[scalar-relativistic r²SCAN] isolated neutral Be–Tc atom pair, lowest-lying state found, central collision (b = 0), energy in the centre-of-mass frame (remark: not checked against measurements; r2SCAN's free Tc atom has a configuration that isn't the lowest in CCSD(T)): distance of closest approach (at 1 eV) = 1.533 Å, distance of closest approach (at 3 eV) = 1.422 Å, distance of closest approach (at 10 eV) = 1.217 Å, distance of closest approach (at 30 eV) = 0.998 Å, distance of closest approach (at 100 eV) = 0.757 Å